Computed values

When In4AgSbSe8 [R3m, No. 160] is calculated with r2SCAN+rVV10 (remark: metallic, and in good metals electrons carry most of the heat), the bulk/shear modulus ratio is 4.52, the longitudinal elastic wave velocity (vl) is 3.63 km s⁻¹, the vt is 1.50 km s⁻¹, the mean sound speed is 1.70 km s⁻¹, the Debye temperature TD is 169 K and the minimum lattice contribution to the thermal conductivity is 0.41 W/(m K).